{"compound": "Ga-Zn-O in the amorphous phase, cation composition Ga:Zn = 1:2", "method": "r²SCAN", "remark": "a learned potential made the glass; not checked against measurements", "⟨me*⟩ [m0]": 0.263}
{"compound": "amorphous indium gallium zinc oxide with In:Ga:Zn = 4:2:3", "method": "TASK", "remark": "a learned potential made the glass; not checked against measurements", "⟨me*⟩ [m0]": 0.277}